DFT results

rVV10 run on NbSe2 (space group Pa-3, #205) finished: aggregate shear-wave velocity V_S = 2.185 km s⁻¹, Θ_D (elastic) = 259.1 K; vs experimental value: NbSe2 (P63/mmc): Debye temperature = 210 K